* clean, distorted cubic TaN(100) surface, surface N atom (bonded to 5 Ta, and to Si of the adsorbate; 0.6 Å below the adsorbate-free surface's top heavy atom) beside intact adsorbed SiH3(NiPr2), adsorbed at an areal density of 0.65/nm²: PBEsol ΔSCF on r2SCAN+rVV10 geometries (remark: its lab check passed, but had no case like this; the thin slab distorts; the surface is metastable, as it has a lower form; the slab is probably too thin, so it may be 0.4 eV off; at best metastable, as a reacted form is lower) N 1s binding energy (referenced to the Fermi level, calibrated to one measured line) 398.06 eV, binding energy offset of the nitrogen 1s photoemission peak from the substrate's own peak -0.57 eV
* elementary step HCOOH* → HCO* + OH* on Mo(321) at an Cl precoverage of 7.2 nm⁻², 1.11 nm² of surface per periodic cell: harmonic transition-state theory on rev-vdW-DF2 (remark: this method missed its lab check on clean surfaces' barriers; any barrier to entering the layer is left out) log10(reaction probability per collision from the gas) at 300 °C, site blocking by the layer ignored -0.2
* Ni(CO)4* → Ni(CO)3* + CO* on CO-precovered (6.9 nm⁻²) Ni/Si-terminated NiSi(111), 1.16 nm² of surface per periodic cell: rev-vdW-DF2 (remark: the surface itself rearranges; the layer rearranges into a higher form than its reference, and a lower one may exist) Ni-C bond length in the transition state (breaking bond) 2.28 Å, magnitude of the imaginary frequency at the transition state in the rigid-slab approximation 72 cm-1, net atomic Bader charges summed over the adsorbate in the transition state -2.31 e, ZPE correction to the forward barrier -0.03 eV
* amorphous Ga2O3, O atom (neighbours Ga at 1.82 Å (which has 5 O), Ga at 1.92 Å (5 O), Ga at 1.98 Å (5 O); 2.2 Å from the defect) at an O vacancy (charge 0; the missing O was bonded to 3 Ga; nearest metals Ga at 1.4 Å, Ga at 1.5 Å, Ga at 2.8 Å, Ga at 3.2 Å and Ga at 3.3 Å), 1 eV broadening, energy scale calibrated to ZnO's measured peak: r2SCAN with a full core hole (remark: such values missed their lab check; a learned potential made the glass) O K-edge XANES onset energy at σ = 0.25 Mb 533.05 eV, centroid energy of the O K-edge absorption spectrum between 528 and 548 eV 538.98 eV, O K-edge XAS peak position (1st of 3 peaks) 535.0 eV, E_peak (O K-edge XAS, 2nd of 3 peaks) 538.6 eV, energy position of peak 3 of 3 in the O K-edge absorption spectrum 540.8 eV
* a-HfO2 with OH coverage of 6.7 nm⁻², N atom (bonded to H and 2 C, and to Hf of the surface) of intact adsorbed HNEt2, adsorbed at an areal density of 0.84/nm²: HSE06 ΔSCF on r2SCAN+rVV10 geometries (remark: its lab check passed, but had no case like this; one small patch, and a learned potential made the glass) EB(N 1s) (adsorbate-free surface E_vac = 0, calibrated to one experimental line) 404.40 eV
* clean GaAs(110), reaction CBr4(g) → CBr3* + Br* (dissociative adsorption; CBr3 goes to the As atom and Br to the Ga atom) at two top atoms that face each other across a trough (bare Ga and bare As), 1.35 nm² cell: HSE06-D3(BJ)//r2SCAN+rVV10 (remark: not checked against measurements) E_ads of the unreacted molecule (negative = bound) -0.86 eV, energy of reaction, from isolated reactants to product -2.04 eV
* silanol-terminated SiO2(101) in the α-cristobalite structure, αOH = 4.9 OH/nm² (single silanols only), reaction O-Ni(acac)* + H2O → O-Ni(OH)* + Hacac (co-reactant's ligand exchange; following O-H* + Ni(acac)2 → O-Ni(acac)* + Hacac; the grafted Ni is bonded to one O and one OH of the surface), cell cross-section 1.63 nm² parallel to the surface: HSE06-D3(BJ)//r2SCAN+rVV10 (remark: r2SCAN+rVV10 missed its lab check on barriers; the saddle may be that of another motion) energy barrier measured from the adsorbed state 1.84 eV, transition-state energy relative to the separated reactants 1.05 eV, reverse activation barrier measured from the adsorbed final state 0.38 eV, overall activation energy, largest rise from any state to a later one, with desorption included 2.39 eV
* Ge(110), with one H on each top Ge atom, etch step (*Ge)(*GeH)2Ge(OH) + H2O(g) → (*Ge)(*GeH)Ge(OH)2 + *GeH2 (H2O breaking the Ge-Ge chain bond), 1.36 nm² cell: r2SCAN+rVV10 Δμ⊥ per cell (initial surface → TS, outward positive) 0.24 e Å, Hirshfeld atomic charge q(O) of the reacting atom at the TS -0.19 e, Hirshfeld atomic charge q(H) of the reacting atom at the TS 0.03 e, change Δp in the outward component of the cell's electric dipole moment from the starting surface to the final state with products adsorbed 0.08 e Å
* amorphous InGaZnO4 with 6.9 OH per nm², C atom (in C3H7AlO; bonded to 3 H and C; one of 2 alike) of the adsorbed product of the step O-H* + O-AlMe(OiPr)* → (O)2Al(OiPr)* + CH4 (earlier: AlMe2(OiPr) monomer binds at O-H and loses Me as CH4), coverage 0.86 per nm²: PBEsol ΔSCF on r2SCAN+rVV10 geometries (remark: its lab check passed, but had no case like this; one small patch, and a learned potential made the glass; the surface is metastable, as it has a lower form; the product may have lower forms) EB(C 1s) (adsorbate-free surface E_vac = 0, calibrated to one experimental line) 289.63 eV
* reaction Rh(EtCp)(cod)* → Rh(EtCp)* + cod* on Rh(111) precovered with 1.3 (EtCp) per nm², 1.57 nm² cell, cod: 1,5-cyclooctadiene: optB88-vdW//rev-vdW-DF2 (remark: the same calculation in rev-vdW-DF2 missed its lab check on clean surfaces' barriers; DFT didn't follow the whole path; the clean surface's value is doubtful) ΔΔE_TS (covered − clean, each vs. gas phase) 0.08 eV
* solid B3N9Cl6 (SMILES N#[N+]N1[B-](Cl)(Cl)N([N+]#N)[B-](Cl)(Cl)N([N+]#N)[B-]1(Cl)Cl), molecular crystal, space group P21/c, 4 formula units per primitive cell: r2SCAN-D4//rev-vdW-DF2 (remark: the same calculation in rev-vdW-DF2 missed its lab check on differences between like compounds) ΔE_sub (static, no vibrations) 90.4 kJ/mol, sublimation enthalpy ΔH_sub at 298 K 85.5 kJ/mol, dispersion component (D4) of the static energy of sublimation 58.7 kJ/mol
* amorphous indium zinc oxide with an atomic In:Zn ratio of 1:3, Zn atom (bonded to 4 O at 1.95 to 2.04 Å), pristine structure from quench run 5: DFT-r2SCAN (remark: such values missed their lab check; a learned potential made the glass) electric quadrupole interaction constant C_Q(⁶⁷Zn) 17.2 MHz, ηQ 0.37
* hydroxylated hexagonal La2O3(0001), with 10.0 OH per nm², etch step HCl(g) → Cl (on 2 La) + H (on 1 OH) (HCl splitting its H-Cl bond, starting over La and O), computational cell spanning 1.20 nm² in the surface plane: r2SCAN+rVV10 (remark: not checked against measurements; the surface has many forms, and lower ones may exist; the surface is metastable, as it has a lower form) ΔE_rxn from isolated reactants to product -1.60 eV
* amorphous In-Ga oxide (In:Ga = 2:1), O atom (bonded to 4 In; 3.55 Å from the defect) at an O vacancy (charge +2; the missing O was bonded to 2 In and 1 Ga; nearest metals Ga at 1.9 Å, In at 2.5 Å, In at 2.8 Å, In at 3.2 Å and In at 3.6 Å): HSE06 on r2SCAN geometries (remark: such values missed their lab check; a learned potential made the glass; includes a lasting rearrangement of the glass) ¹⁷O QCC (C_Q) -2.15 MHz
* the second transition state in the aqueous cleavage of the Si-Si bond of Si(OH)3-Si(SiH3)(GeH3)2 (a cluster model of SiGe) by HF, 3 further explicit waters, etchant at 1 mol/L, associative path; at this point: Si-Si breaks: B3LYP-D4/C-PCM Si-Si bond distance (bond to the leaving group) 3.075 Å, imaginary frequency magnitude 51 cm-1
* •N≡Ga2Al dangling bond with an added F, near the interface of SiO2 on polar-face Al0.25Ga0.75N, 1.1 Å from the SiO2/N-face Al0.25Ga0.75N(000-1) interface (interface 2), on the Al0.25Ga0.75N side: DFT-r2SCAN (remark: one site in one model; the site was built around H, so may be tight; a lower structure may be missing; the passivant doesn't stay bonded at the defect; the defect moves or rebonds away from this site; not checked against measurements) dissociation energy to interstitial F 4.8 Å inside the Al0.25Ga0.75N, Fermi level at the middle of the Al0.25Ga0.75N band gap 0.83 eV, binding energy (positive if bound) relative to interstitial F 4.8 Å into the Al0.25Ga0.75N, Fermi level at the CBM of Al0.25Ga0.75N 0.43 eV
* solid Sc(C12H24N3)3 (C12H24N3 has SMILES CC(C)N=C([N-]C(C)C)N1CCCCC1), hypothetical P-1 molecular crystal with 2 formula units in the primitive cell, packing taken from the Ce analog: PBE0-D4//rev-vdW-DF2 (remark: the same calculation in rev-vdW-DF2 missed its lab check on differences between like compounds) ΔE_sub (static, no vibrations) 141.4 kJ/mol, enthalpy of sublimation at 298 K, estimated as the static sublimation energy minus 2RT 136.4 kJ/mol, dispersion component (D4) of the static energy of sublimation 179.9 kJ/mol
* GaN, Hg-for-Ga substitution (Hg_Ga), charge +1, spin 1, about Cs symmetry, nucleus: Ga with 4 N at 1.93 to 1.95 Å, 1.95 Å from the atom with the most spin, mean of 3 alike: DD-PBE0 on HSE06 geometries CQ(⁶⁹Ga) 13.6 MHz, atomic spin population (Voronoi partitioning) -0.004 electrons
* bare Si0.5Ge0.5(100), with buckled dimers (p(2×2)), N atom (in FN; bonded to F, and to Si and Ge of the surface) of reacted NF3 (split into FN (on Ge and Si), F (on Si) and F (on Ge)), coverage 0.82 per nm²: r2SCAN ΔSCF on r2SCAN+rVV10 geometries (remark: one random arrangement of the alloy; other products may be lower; less sure, as electrons probably drifted into a level that the hole pulls down) EB(N 1s) (adsorbate-free surface E_vac = 0, calibrated to one experimental line) 403.74 eV
* adsorbate-free Co(0001), surface Co atom (bonded to 9 Co, and to Si of the adsorbate; level with the adsorbate-free surface's top heavy atom) beside the adsorbed product of the step SiCl4 → SiCl3* + Cl*, adsorbed at an areal density of 1.19/nm²: RPBE ΔSCF on r2SCAN+rVV10 geometries (remark: its lab check passed, but had no case like this; the product may have lower forms; about the mean of a spin-split line) binding energy offset of the cobalt 2p3/2 photoemission peak from the substrate's own peak 0.04 eV
* clean m-ZrO2(-111), O atom (bonded to C, and to Zr of the surface; O-C 1.19 Å, O-surface Zr 2.37 Å) of intact adsorbed CoCp(CO)2, adsorbed at an areal density of 0.75/nm²: r2SCAN on r2SCAN+rVV10 geometries (remark: less sure, as electrons probably drifted into a level that the hole pulls down) Bader charge on O in the core-hole state, including the charge of the hole -0.77 e, increase in the adsorbate's Bader electron population with the core hole (an overestimate of the charge transfer) 0.22
* Ta (Im-3m, #229), Sn randomly substituted for Ta, c = 12.0/100 per lattice site: DFT-PBEsol typical spacing from one tin atom to the closest other tin atom 3.28 Å, typical separation of Sn from its nearest Ta neighbour 2.85 Å, typical spacing from one tantalum atom to the closest other tantalum atom 2.78 Å
* Si dangling bond back-bonded to three N atoms near the interface of Si3N4 on the polar faces of Al0.25Ga0.75N, 1.0 Å into the amorphous Si3N4 from interface 2, the N face, (000-1), of Al0.25Ga0.75N against Si3N4, total charge 0, reaction: Si• + HCl → Si-Cl + H: RPBE (remark: one path at one site in one model; not checked against measurements) total-energy change from separated reactants to separated products 1.61 eV
* 8-formula-unit SrTiO3 perovskite supercell with 1 Zn substituted for Ti and 2 La for Sr, lowest-energy configuration found, zero stress, space group P1, pseudocubic axes with a ≤ b ≤ c: r2SCAN+rVV10 (remark: this method missed its lab check; the cell is polar, so this may be a frozen ferroelectric's response; omits the quantum motion that keeps real SrTiO3 non-polar) soft-mode fraction of the ionic dielectric tensor component ε_ion,aa 0.10